First-principles data

Sn3Hf2Te10 [P-3m1], +1% biaxial strain in the (0001) plane by r2SCAN+D3(BJ) -> DOS within ~0.4 eV of E_F 0.294 states/eV per atom, strain energy per atom 1.704 meV/atom, half-trace of the in-plane stress tensor (compression negative) 0.790 GPa
Ir6WTi [P-6m2] by rev-vdW-DF2 -> DOS within ~0.2 eV of E_F 0.406 states/eV per atom
Ge3Si4C3 [R3m], on the lattice of Sn3Si4C3 by WC (remark: doubtful) -> DOS within ~0.2 eV of E_F 0.110 states/eV per atom
Ba2Lu2O5 [Ima2] by PBEsol -> mean atomic volume 17.5 Å³/atom
MnCoBi3 [Cmmm], +3.6% shear strain between [001] and [010] by r2SCAN -> calculated electronic band gap 0.00 eV
Zn3PbSe4 [R3m] by LDA -> calculated E_g^dir 1.172 eV
ordered ZrRhSb0.25As0.75 [P-43m], -1.5% uniaxial strain along [001] by PET-OMAD-S (machine-learned potential) -> strain energy per atom 1.689 meV/atom, stress along the uniaxial loading direction (positive for tension) -1.974 GPa
C8H24In2N2 [P2_1/c] by rVV10 -> calculated electronic band gap 3.95 eV
Hf3S3Se2Te [P3m1] by rev-vdW-DF2 -> DOS within ~0.2 eV of E_F 0.195 states/eV per atom
CrLaCl2F4 [I4/mmm], spins alternating (001) planes by r2SCAN-L -> maximum site-projected spin moment 2.771 Bohr magnetons
gallium(III) antimonide [Pa-3] by optPBE-vdW -> K_0 41 GPa; vs experiment: GaSb (zincblende, F-43m): bulk modulus 56 GPa
Pb3MgSe2Te2 [Cmmm] by PBEsol -> mean atomic volume 29.1 Å³/atom
stannous selenide [P2_1/m] by rVV10 -> min. Sn–1NN distance 2.798 angstrom, d_max from Sn to its first coordination shell 2.927 angstrom
C6H8N2O2 [P2_1/c], at 1.5 GPa by r2SCAN+D3(BJ) (remark: without LO-TO splitting) -> highest-frequency Γ mode without LO–TO splitting 3193 cm⁻¹
Co5Cu3 [R-3m] by PBEsol+DMFT -> largest lasting magnetic moment of any d shell in the paramagnetic regime 1.044 Bohr magnetons, maximum short-time (τ = 0) d-shell moment 1.651 Bohr magnetons, quasiparticle mass renormalisation 2.591
Ni5Pr [P6/mmm], +2.4% biaxial strain in the (0001) plane, other dimensions held by MGGAC (remark: doubtful) -> spin polarization around the Fermi energy -43.17 %, maximum site-projected spin moment 1.854 Bohr magnetons
C6FI2N3O6 [C2] by rVV10 -> lowest zone-centre optic mode frequency (negative when imaginary) 45.03 cm⁻¹
Ir3FeTa2 [Cmmm], on the lattice of V2FeIr3 by AM05 -> DOS within ~0.2 eV of E_F 0.480 states/eV per atom
ScHSSe [Cmc2_1] by r2SCAN+D3(BJ) -> formation energy per atom -1.34 eV atom⁻¹
BeRb4AsP [R3m] by rSCAN -> CBM effective mass 0.30 m₀
Li2Ta2SeS3 [P3m1] by MN15-L -> orientationally averaged effective hole mass (harmonic average) 0.587 m₀
Ba3SrRh2O9 [P-3m1] by v2-sregTM -> net spin moment 0.27 μ_B/atom
cubic spinel zinc gallium oxide, -0.8% uniaxial strain along [001] by PBEsol -> mean atomic volume 10.4 Å³/atom
In3Ir4Ti [I4/mmm] by LAK -> calculated electronic band gap 0.00 eV
ordered CoNiSn0.5Si0.5 [Pmc2_1] by PBEsol+DMFT -> largest lasting magnetic moment of any d shell in the paramagnetic regime 0.342 Bohr magnetons, maximum short-time (τ = 0) d-shell moment 1.420 Bohr magnetons, quasiparticle mass renormalisation 1.559
Mn3Se4 [Fd-3m] by PBEsol (remark: not the ground state) -> formation energy per atom -0.31 eV atom⁻¹
EuGe2P2 [R-3m] by r2SCAN+rVV10 (remark: doubtful: it includes the strain energy of another functional's geometry) -> formation energy per atom -0.52 eV atom⁻¹
Pb2BaTe3 [P-3m1], -0.5% biaxial strain in the (0001) plane by DD-r2SCANH -> calculated electronic band gap 1.86 eV
GaMnVC [P6_3mc] by MACE-MPA-0 (machine-learned potential) -> mean atomic volume 11.4 Å³/atom
CrHf4N5 [R-3m] by PET-OMat-S (machine-learned potential) -> K_0 248 GPa
PbSrSSe [R3m] by HSE06 -> formation energy per atom -1.42 eV atom⁻¹
ordered ZrS1.5Se0.5 [Fmm2] by HSE06+D3(BJ) (remark: without LO-TO splitting) -> highest-frequency Γ mode without LO–TO splitting 406 cm⁻¹